DFT results

With DFT-r2SCAN, we obtain for a sulfur-on-oxygen substitution in ordered Hf₀.₅Zr₀.₅O₂ in #7 (at an O site coordinated by 2 Hf and 2 Zr (mean distance 2.19 Å), magnetic moment 0 μB in charge state +4 and 1 μB in charge state +3, metastable configuration in charge state +3) (remark: it has rearranged away from the named sites; one charge is never the lowest (negative U); the host also self-traps holes; such energies were too low in their lab check) a vertical photoionization energy (hole release from charge +4) of 3.92 eV.